According to PBEsol, Pb8Sn2S8TeSe (space group Amm2) (remark: doubtful: the cell and its end members may not have kept one structure) has an energy of mixing from Pb4SnS4Se and Pb4SnS4Te in the I4mm structure of 5.294 meV/atom.